beta-silicon nitride, Bi at the Si position, total magnetic moment 1 μB for q = -2 and 0 μB for q = -3; HSE06 hybrid DFT (remark: it has rearranged away from the named sites); transition level above valence band (-2/-3) 5.10 eV; transition level below conduction band (-2/-3) 0.67 eV
HfZrO4 (space group P-1), Cr on Zr's site, an ordered alloy; HSE06 hybrid DFT (remark: less sure for a partly filled d or f shell; the host's gap may be too narrow; this method missed its lab check); transition level above valence band (+2/+1) 0.34 eV; transition level below conduction band (+2/+1) 5.11 eV; transition level above valence band (+1/0) 0.81 eV; transition level below conduction band (+1/0) 4.64 eV; transition level above valence band (0/-1) 1.50 eV; transition level below conduction band (0/-1) 3.94 eV
zincblende GeSi, Hf at the Si position; G0W0 from r2SCAN + r2SCAN relaxation energies (remark: spin-orbit coupling matters here, and is left out; less sure for a partly filled d or f shell; a charge may not be stable; not converged with the cell's size; not checked against measurements); transition level above valence band (+1/0) -0.04 eV
alpha-arsenic triselenide, Na at the As position, 4e Wyckoff site, 3 Se neighbours, mean distance 2.42 Å; G0W0 from r2SCAN + r2SCAN+rVV10 relaxation energies (remark: a charge may not be stable; not converged with the cell's size; not checked against measurements); transition level above valence band (+1/0) 0.50 eV
silicon-I, pair made of O in an interstitial position and a single vacancy, total magnetic moment 1 μB for q = +1 and 0 μB for q = 0; HSE06 hybrid DFT; transition level above valence band (+1/0) 0.09 eV; transition level below conduction band (+1/0) 1.05 eV
alpha-quartz silica (space group P3221), Se at the O position, most stable geometry for each charge state; HSE06 hybrid DFT (remark: not checked against measurements); transition level above valence band (+1/0) 2.04 eV; pressure coefficient of the transition level's height above the valence band (+1/0) 68 meV/GPa; pressure coefficient of the transition level's depth below the conduction band (+1/0) 37 meV/GPa
inverse spinel zinc orthostannate (space group P4122), K in an interstitial position; r2SCAN with HSE06 band edges + a hydrogenic model with r2SCAN's band mass (remark: a lower state may be missing; the host's gap may be too narrow); transition level above valence band (+1/0) 3.24 eV; transition level below conduction band (+1/0) 0.03 eV
zincblende aluminum arsenide (space group F-43m), Sr at the Al position; HSE06 hybrid DFT (remark: not checked against measurements); transition level above valence band (0/-1) 0.80 eV; transition level below conduction band (0/-1) 1.29 eV
an extra Ni atom in hydrogenated amorphous silicon carbonitride (SiCN:H) with 39% H, mean over cells' lowest sites; DD-PBE0 on r2SCAN geometries (remark: not checked against measurements; the glass is a bond-switching model; this method may prefer other sites; charge or spin leaves the guest in some cells; an electronic state is unsure; inside a band); transition level above valence band (+3/+2) -0.38 eV
cubic BAs (space group F-43m), interstitial Mo; G0W0 from r2SCAN + r2SCAN relaxation energies (remark: a lower state may be missing; less sure for a partly filled d or f shell; a charge may not be stable; not converged with the cell's size; not checked against measurements); transition level above valence band (+2/+1) 0.07 eV
disilicon dinitride oxide (Si2ON2) (space group Cmc21), As in an interstitial position; HSE06 hybrid DFT (remark: a lower state may be missing; the host's gap may be too narrow; this method missed its lab check); transition level above valence band (0/-1) 3.97 eV; transition level below conduction band (0/-1) 2.63 eV; transition level above valence band (-1/-3) 4.83 eV; transition level below conduction band (-1/-3) 1.76 eV
wurtzite gallium nitride (space group P63mc), Ga monovacancy, total magnetic moment 3 μB for q = 0 and 2 μB for q = -1; r2SCAN meta-GGA (remark: the spin is unsure; this method missed its lab check); transition level above valence band (0/-1) 0.99 eV; transition level below conduction band (0/-1) 1.37 eV
4H-silicon carbide (space group P63mc), pair made of F at the C position and B at the C position, most stable geometry for each charge state; HSE06 hybrid DFT (remark: its two charges lie on unlike sites or axes; not checked against measurements); transition level above valence band (+2/0) 1.45 eV; pressure coefficient of the transition level's height above the valence band (+2/0) -1 meV/GPa; pressure coefficient of the transition level's depth below the conduction band (+2/0) 3 meV/GPa
wurtzite AlN (space group P63mc), interstitial C; r2SCAN with HSE06 band edges (remark: a lower state may be missing; the host's gap may be too narrow); transition level above valence band (-1/-2) 4.40 eV; transition level below conduction band (-1/-2) 1.20 eV
C (space group Fd-3m), In on C's site; G0W0 from r2SCAN + r2SCAN relaxation energies (remark: not converged with the cell's size; the host's gap may be too narrow; not checked against measurements); transition level above valence band (0/-1) 1.86 eV
monoclinic HfO2 (space group P21/c), Nb on Hf's site next to a vacancy of O, on the O site with 4 Hf neighbours at a mean 2.20 Å, net spin 1 μB at charge -2 and 2 μB at charge -3, in a metastable form at charge -3; HSE06 hybrid DFT (remark: one charge would lose its carrier to a band); transition level above valence band (-2/-3) 5.73 eV; transition level below conduction band (-2/-3) -0.01 eV
indium gallium zinc oxide (ZnInGaO4) (space group R3m), K at the Ga position; r2SCAN with HSE06 band edges + a polaron self-interaction correction (remark: the host's gap may be too narrow); transition level above valence band (-1/-2) 1.70 eV; transition level below conduction band (-1/-2) 1.33 eV
adjacent Se vacancies in the same plane of free-standing monolayer 1T-PtSe2; HSE06 hybrid DFT (remark: an unsure charge correction; such values missed their lab check); transition level above valence band (+2/+1) -0.31 eV; transition level below conduction band (+2/+1) 2.29 eV; transition level relative to the vacuum level (+2/+1) -6.44 eV
wurtzite cadmium selenide, Fe at the Cd position; DD-RSH-CAM (remark: spin-orbit coupling matters here, and is left out; less sure for a partly filled d or f shell; this method missed its lab check); transition level above valence band (+1/0) 0.56 eV; transition level below conduction band (+1/0) 1.54 eV [measured: CdSe (P63mc): defect level above the valence band = 0.64 eV (for Fe, single donor (0/+))]
2H-molybdenum disulfide (space group P63/mmc), Na at the Mo position; DD-RSH-CAM; transition level above valence band (0/-1) 0.13 eV; transition level below conduction band (0/-1) 1.33 eV
monoclinic zirconia, C in an interstitial position; G0W0 from r2SCAN + r2SCAN relaxation energies (remark: a lower state may be missing; a charge may not be stable; the host's gap may be too narrow; not converged with the cell's size; not checked against measurements); transition level above valence band (+2/+1) 3.71 eV; transition level above valence band (+1/0) 3.61 eV
interstitial metal atom, Zn, in organosilicate low-k dielectric (SiCOH) with [CH3]/[Si] = 2/3, averaged over cells with only the lowest-energy site of each counted; HSE06 on r2SCAN geometries (remark: not checked against measurements; the glass is a bond-switching model); transition level above valence band (+2/0) 2.73 eV
extra Ru atom in amorphous SiOₓ with x = 1.5, averaged over cells with only the lowest-energy site of each counted; PBEsol on r2SCAN geometries (remark: not checked against measurements; the glass is a bond-switching model); transition level above valence band (+1/0) 0.19 eV; transition level above valence band (0/-1) 2.27 eV
rutile TiO2 (space group P42/mnm), interstitial Ru; G0W0 from r2SCAN + r2SCAN relaxation energies (remark: a lower state may be missing; less sure for a partly filled d or f shell; a charge may not be stable; the host's gap is unsure; not converged with the cell's size; not checked against measurements); transition level above valence band (+3/+2) 1.57 eV